Simulation summary

Q: What does PBEsol give for ScGa2PO7 (Cm)?
A: The calculated bandgap energy is 4.04 eV.